## monoclinic IrSc<sub>3</sub>C<sub>4</sub> (space group C2/m, No. 12)
Meep, on r²SCAN results
ER of the wire-grid polarizer (WGP) at 248 nm: 32.7 dB
wire-grid transmittance T at λ = 248 nm: 44 %

## orthorhombic K<sub>3</sub>ScB<sub>2</sub>O<sub>6</sub> (space group Pnnm, No. 58)
r²SCAN0 results
net spin moment: 0.00 μ_B/atom

## tetragonal Ru<sub>3</sub>Ta<sub>2</sub>Y (space group P4/mmm, No. 123)
r²SCAN results
formation energy per atom: -0.46 eV/atom

## orthorhombic In<sub>2</sub>CdGeN<sub>4</sub> (space group Pmn2<sub>1</sub>, No. 31)
HSE06+D3 results
net spin moment: 0.00 μ_B/atom

## orthorhombic Ni<sub>3</sub>Ta<sub>2</sub>Se<sub>8</sub> (space group Pbam, No. 55), temperature: 300, carriers: holes, doping: 19
r²SCAN results
ratio of the maximum p-type power factor along the best axis to the worst-axis power factor at the same carrier concentration (AMSET, 300 K): 11.1
maximum p-type thermoelectric figure of merit at 300 K (assumed κ<sub>L</sub>): 0.40
DP constant for holes: 1.3 eV
high-frequency dielectric constant ε<sub>∞</sub> used in the AMSET calculation: 14.5
ε<sub>static</sub> as supplied to AMSET: 16.3
effective polar phonon frequency in energy units: 17 meV

## monoclinic AlIn<sub>2</sub>P<sub>3</sub> (space group Cc, No. 9)
r²SCAN results
G: 39 GPa
tensile modulus: 101 GPa

## CaZrSi2O7 (space group C2), (11-1) surface
r²SCAN+rVV10 results
specific surface energy: 1.68 J/m2

## orthorhombic Tc<sub>4</sub>PrSi<sub>2</sub> (space group Cmmm, No. 65)
r²SCAN results
calculated density: 8.25 g/cm³
formation energy with respect to competing phases: 24 meV atom⁻¹
Fermi-level density of states: 0.80 per eV per atom

## orthorhombic NiCo<sub>2</sub>Ge<sub>2</sub> (space group Pmma, No. 51)
r²SCAN results
G: 98 GPa
tensile modulus: 251 GPa

## monoclinic HgGd<sub>2</sub>O<sub>4</sub> (space group C2/m, No. 12)
r²SCAN results
formation energy per atom: -2.81 eV/atom

## 1T-HfS2 (space group P-3m1)
a thermal average over PBEsol's bands (fitted to HSE06's, with spin-orbit coupling) results
valence-band conductivity effective mass based on HSE06 bands: 0.641 mₑ

## orthorhombic VCdCuO<sub>4</sub> (space group Cmcm, No. 63)
BSE on r²SCAN results
X-ray linear dichroism (XLD) at the oxygen K edge: 3.10 Mb
BSE depth of the lowest-energy O K-edge XAS peak below the CBM: 1.7 eV